LaAgTeSe [P21/c] by r²SCAN+rVV10 → nearest neighbours (Ag–Se) 2.63 Å, nearest neighbours (Ag–Te) 2.74 Å, nearest neighbours (La–Se) 3.05 Å
BaTmCo₄O₇ [P1] by r²SCAN+U → nearest neighbours (Co–O) 1.84 Å, nearest neighbours (Tm–O) 2.18 Å, nearest neighbours (Ba–O) 2.74 Å
Ca2Ni3IrP4 [P-4m2] by r2SCAN → nearest neighbours (Ni–P) 2.26 Å, nearest neighbours (Ir–P) 2.38 Å, nearest neighbours (Ca–P) 2.99 Å
Na₃Ag₃CuCl₈ [C2/m] by r2SCAN → nearest neighbours (Cu–Cl) 2.33 Å, nearest neighbours (Ag–Cl) 2.70 Å, nearest neighbours (Na–Cl) 2.74 Å
Fr2Na3H5 [C2/m] by r2SCAN → nearest neighbours (Na–H) 2.21 Å, nearest neighbours (Fr–H) 3.18 Å
Cs₂CoBr₄ [P2₁/m] by r²SCAN+U+rVV10 → nearest neighbours (Co–Br) 2.40 Å, nearest neighbours (Cs–Br) 3.52 Å
Sm₃NbO₄S₃ [Pna2₁] by r2SCAN → nearest neighbours (Nb–O) 1.90 Å, nearest neighbours (Sm–O) 2.30 Å, nearest neighbours (Nb–S) 2.61 Å, nearest neighbours (Sm–S) 2.79 Å
C₄H₁₂Br₄CuN₂ [C2/c] by r²SCAN+rVV10 → nearest neighbours (N–H) 1.03 Å, nearest neighbours (H–C) 1.09 Å, nearest neighbours (H–Br) 2.33 Å, nearest neighbours (Cu–Br) 2.36 Å